{"formula": "a Si dangling bond (backed by two Si and one O) near the interface of HfSiO4 on Si(001)", "case": "0.7 Å into the Si from interface 1, the upper (001) face of Si against HfSiO4, total charge 0, reaction: Si-H + HCl → Si-Cl + H2", "xc": "r²SCAN", "remark": "one path at one site in one model; the products have a lower arrangement; not checked against measurements", "reverse reaction barrier [eV]": 1.50, "reaction energy ΔE_r (E_FS − E_IS) [eV]": -0.80}
{"formula": "oxygen vacancy (V_O) close to the interface between amorphous La₂O₃ and amorphous HfO₂", "case": "0.5 Å into the amorphous HfO2 from interface 1, total charge 0, reaction: the O vacancy + H2 → 2 H on its cations", "xc": "HSE", "remark": "one path at one site in one model; may include a change elsewhere in the stack; a lower spin state wasn't relaxed; not checked against measurements", "reverse reaction barrier [eV]": 3.52}
{"formula": "near-interface Ge dangling bond with two Si and one Ge back-bonds at SiO₂ on strain-relaxed Si₀.₂₅Ge₀.₇₅(001)", "case": "0.9 Å into the Si0.25Ge0.75 from interface 1, total charge 0, reaction: Ge• + H2O → Ge-OH + H", "xc": "RPBE", "remark": "one path at one site in one model; the released atom ends up bonded, not free; the products have a lower arrangement; not checked against measurements", "reverse reaction barrier [eV]": 0.39, "reaction energy ΔE_r (E_FS − E_IS) [eV]": 0.54}
{"formula": "(100) surface of Si₀.₅Ge₀.₅ in the 2×1 reconstruction with one Cl at each end of every dimer", "case": "etch step (*Si)GeCl3 → *SiCl + GeCl2(g) (GeCl2 leaving; once the site has reacted with 2 Cl2), at the Ge that starts bonded to Cl at 2.18, Cl at 2.18, Cl at 2.20, Cl at 2.77 and Si at 2.53 Å, whose 2.18 Å bond breaks, whose 2.53 Å bond breaks, 1.22 nm² cell", "xc": "HSE06-D3(BJ)//r2SCAN+rVV10 with a ωB97M-V cluster correction", "remark": "r2SCAN+rVV10 missed its lab check on barriers; a lower path may exist; includes the strain of a crowded layer; may include the relief of strain in an etched pit; one random arrangement of the alloy; other bonds change too", "ΔE‡_rev (adsorbed products → TS) [eV]": 1.14}
{"formula": "SiO2 on Si0.5Ge0.5(001) strained to Si", "case": "Si dangling bond (backed by two Si and one Ge, a centre of the Pb family) near the interface, 0.9 Å into the Si0.5Ge0.5 from interface 1, total charge 0, reaction: Si• + NH3 → Si-NH2 + H", "xc": "r²SCAN", "remark": "one path at one site in one model; the bonds that change differ from those named; the released atom ends up bonded, not free; may include a change elsewhere in the stack; the products have a lower arrangement; not checked against measurements", "reverse reaction barrier [eV]": 0.58}
{"formula": "amorphous SiO2 with 4.1 OH per nm²", "case": "etch step (*O)2SiF2 + HF(g) + MeOH(g) → (*O)SiF3 + *OH + CH3OH(g) (HF breaking the Si-O back bond, with MeOH as the proton's relay; once the site has reacted with 1 HF), at the Si that starts bonded to F at 1.57, F at 1.58, O at 1.60 and O at 1.61 Å, whose 1.61 Å bond breaks, 1.45 nm² cell", "xc": "HSE06-D3(BJ)//r2SCAN+rVV10", "remark": "r2SCAN+rVV10 missed its lab check on barriers; a higher saddle may lie on the way; one patch of a glass that a learned potential made; one site of one small amorphous model; the surface is metastable, as it has a lower form", "ΔE‡_rev (adsorbed products → TS) [eV]": 0.25}
{"formula": "Si dangling bond backed by two Si and one Ge near the interface of the HfO₂/SiO₂ stack on Si₀.₅Ge₀.₅(001) strained to Si", "case": "0.5 Å into the Si0.5Ge0.5 from interface 1, the upper (001) face of Si0.5Ge0.5 against SiO2, total charge 0, reaction: Si-H → bare Si + H in a nearby bond", "xc": "RPBE", "remark": "one path at one site in one model; the products have a lower arrangement; the same calculation in HSE06 missed its lab check", "reverse reaction barrier [eV]": 0.49, "reaction energy ΔE_r (E_FS − E_IS) [eV]": 1.80}
{"formula": "beta-Si₃N₄ (0001) surface bearing 6.0 NH₂ and 6.0 NH per nm²", "case": "etch step (*N)2(*NH)Si(NH2) + HCl(g) → (*N)2(*NH)SiCl + NH3(g) (HCl replacing NH2), 1.50 nm² surface cell", "xc": "RPBE//r2SCAN+rVV10", "remark": "r2SCAN+rVV10 missed its lab check on barriers; a higher saddle may lie on the way; the saddle covers only a later part of the step; the saddle covers only part of the step", "barrier for the reverse step, starting from the adsorbed products [eV]": 1.86}
{"formula": "β-PbF2(111)", "case": "ligand transfer F* + SiHCl(CH3)2 → Cl* + SiHF(CH3)2, which hands Cl to a top Pb atom (originally bonded to 7 F), 1.35 nm² cell", "xc": "HSE06-D3(BJ)//r2SCAN+rVV10", "remark": "r2SCAN+rVV10 missed its lab check on barriers; may include a rearrangement of the surface", "barrier for the reverse step, starting from the adsorbed products [eV]": 1.05}
{"formula": "a Si dangling bond (backed by three Si) near the interface of Al2O3 on Si(001)", "case": "0.5 Å into the Si from interface 2, the lower (001) face of Si against Al2O3, total charge 0, reaction: Si• + NH3 → Si-NH2 + H", "xc": "HSE", "remark": "one path at one site in one model; the bonds that change differ from those named; the end is hardly a minimum; the products have a lower arrangement; not checked against measurements", "reverse reaction barrier [eV]": 0.00}
{"formula": "otherwise H-terminated Ge(110)", "case": "reaction GeH3* + H* → GeH2* + H2(g) (elimination from an adsorbed fragment; the group's H leaves with the other site's H) at two bonded surface atoms (Ge-GeH3 and Ge-H), 1.36 nm² surface cell", "xc": "r2SCAN+rVV10", "remark": "not checked against measurements; other bonds change too", "ΔE‡_rev (adsorbed products) [eV]": 0.44}
{"formula": "GaN(0001) with 0.75 ML Cl (relative to top-layer Ga)", "case": "ligand transfer Cl* + HCOOH → HCOO* + HCl, which hands HCOO to a top Ga atom (originally bonded to 3 N and 2 Cl), 1.05 nm² surface cell", "xc": "r2SCAN+rVV10", "remark": "this method missed its lab check on barriers; a higher saddle may lie on the way; other bonds change too; the polar slab has an unscreened field", "barrier for the reverse step, starting from the adsorbed products [eV]": 0.08}
{"formula": "Si(110), with one H on each top Si atom", "case": "etch step (*Si)SiH3 + *Si-H → *Si-*Si + SiH4(g) (SiH4 leaving, with a neighbour's H; once the site has reacted with 2 H2), 1.25 nm² cell", "xc": "RPBE//r2SCAN+rVV10", "remark": "r2SCAN+rVV10 missed its lab check on barriers; a higher saddle may lie on the way; may include the relief of strain in an etched pit; the saddle covers only part of the step", "ΔE‡_rev (adsorbed products → TS) [eV]": 1.58}
{"formula": "threefold-coordinated Si atom (O_3≡Si•) near the interface of SiO₂ on Si(001) (model 4)", "case": "3.3 Å into the amorphous SiO2 from interface 1, total charge 0, reaction: Si• + H2O → Si-OH + H", "xc": "r²SCAN", "remark": "one path at one site in one model; the bonds that change differ from those named; a higher saddle may be missing; only one step of a longer route, starting from an intermediate; not checked against measurements", "reverse reaction barrier [eV]": 0.60}
{"formula": "Ru(101̄0) at a terrace loading of 1.1 Cl/nm²", "case": "etch step *RuCl3 + *Cl → RuCl4(g) (the Ru is an adatom, and takes Cl from the terrace), 0.92 nm² surface cell", "xc": "r2SCAN+rVV10", "remark": "not checked against measurements; its electronic state is in doubt; r2SCAN+rVV10's magnetism here may be an artefact", "barrier for the reverse step, starting from the adsorbed products [eV]": 0.06}
{"formula": "an In dangling bond (backed by two P and one O) near the interface of Al2O3 on In-terminated InP(001)", "case": "0.4 Å into the InP from interface 2, the lower cation-terminated (001) face of InP against Al2O3, total charge +1, reaction: In-H → bare In + H in a nearby bond", "xc": "r²SCAN", "remark": "one path at one site in one model; the bonds that change differ from those named; the products have a lower arrangement; not checked against measurements", "reverse reaction barrier [eV]": 0.46}